Simulation summary

La6Ir2Pt [P-31m] by DFT-PBEsol -> shear modulus of elasticity 17 GPa, E 47 GPa
Bi₇FeAl₈(BO₃)₁₆ [C2, No. 5] by DFT-r2SCAN -> shear modulus of elasticity 19 GPa, E 48 GPa
strontium hafnium titanium oxide Sr₂₄Hf₅TiO₃₆ [P3̄, No. 147] by DFT-r2SCAN -> shear modulus of elasticity 53 GPa, E 135 GPa
Na6ZnZr3Si2O8(PO4)4 [P1] by r2SCAN+rVV10 -> shear modulus of elasticity 46 GPa, E 116 GPa
calcium cobalt silicide CaCo₂Si₂ [I4/mmm, No. 139] by r2SCAN+rVV10 -> shear modulus of elasticity 93 GPa, E 223 GPa
Mg4TeSe3 [Pmn21] by DFT-r2SCAN -> shear modulus of elasticity 16 GPa, E 43 GPa
rubidium osmium oxide Rb₄OsO₄ [C2/m, No. 12] by DFT-r2SCAN -> shear modulus of elasticity 15 GPa, E 39 GPa
terbium nickel germanide TbNi₂Ge₂ [I4/mmm, No. 139] by DFT-r2SCAN -> shear modulus of elasticity 55 GPa, E 145 GPa
Nb₆IrGa intermetallic [Pm3̄, No. 200] by DFT-r2SCAN -> shear modulus of elasticity 93 GPa, E 241 GPa
Nb5Os [Cmmm] by DFT-r2SCAN -> shear modulus of elasticity 80 GPa, E 213 GPa
silver lead bromide AgPbBr₃ [R3c, No. 161] by r2SCAN+rVV10 -> shear modulus of elasticity 5 GPa, E 14 GPa
CoPt3 [Pm-3m] by DFT-r2SCAN -> shear modulus of elasticity 96 GPa, E 255 GPa
In₃₆OsTe₁₈Se₁₇ [P3m1, No. 156] by r2SCAN+rVV10 -> shear modulus of elasticity 16 GPa, E 40 GPa
rocksalt LuS [Fm3̄m, No. 225] by DFT-r2SCAN -> shear modulus of elasticity 51 GPa, E 133 GPa
Mg₂Ni₃Si Laves phase by r2SCAN+rVV10 -> shear modulus of elasticity 85 GPa, E 214 GPa
tantalum niobium telluride TaNb₂Te₆ [C2/m, No. 12] by r2SCAN+D4 -> shear modulus of elasticity 24 GPa, E 59 GPa
Ti₂SiC MAX phase by DFT-PBEsol -> shear modulus of elasticity 131 GPa, E 315 GPa
lanthanum bismuth telluride La₃Bi₂Te [Immm, No. 71] by r2SCAN+rVV10 -> shear modulus of elasticity 31 GPa, E 78 GPa
HfGe16Si15S48 [P1] by r2SCAN+D4 -> shear modulus of elasticity 12 GPa, E 30 GPa
InAl2As3 [Cc] by DFT-r2SCAN -> shear modulus of elasticity 39 GPa, E 99 GPa
TiCoGa₅ intermetallic [P4/mmm, No. 123] by r2SCAN+rVV10 -> shear modulus of elasticity 63 GPa, E 161 GPa
K₂ZnGeH(SH)S₃ [P1̄, No. 2] by DFT-r2SCAN -> shear modulus of elasticity 11 GPa, E 29 GPa
CuAlSnSe4 [I-4] by DFT-r2SCAN -> shear modulus of elasticity 23 GPa, E 57 GPa
bismuth cobalt manganese oxide Bi₂CoMnO₆ [C2/c, No. 15] by r2SCAN+U -> shear modulus of elasticity 64 GPa, E 165 GPa